{"formula": "Pb2OSe", "sg": "P-4m2", "xc": "LAK", "remark": "doubtful: it includes the strain energy of another functional's geometry", "formation energy [eV/atom]": -0.5}